Computed values

PBEsol on r2SCAN geometries run on aluminum nitride (P6₃mc), N knock-on, wurtzite structure, bonded to 4 Al, 192-atom cell at 0 K, kicked along [-0.37 1 -0.63 0.32], 20° from pointing at a bonded neighbour, on a line that passes 0.7 Å from the Al atom 1.8 Å ahead, one trajectory after a recoil of 39.1 eV (remark: not checked against measurements) finished: E_stored (relaxed defect configuration) = 8.65 eV
r2SCAN run on silicon nitride, N knock-on, β-Si3N4 structure, on a threefold axis, bonded to 3 Si, 182-atom cell at 0 K, kicked about 3° off [0001], 87° from pointing at a bonded neighbour, on a line that passes 0.1 Å from the N atom 2.9 Å ahead, one trajectory after a recoil of 17.2 eV (remark: not checked against measurements) finished: E_stored (relaxed defect configuration) = 10.86 eV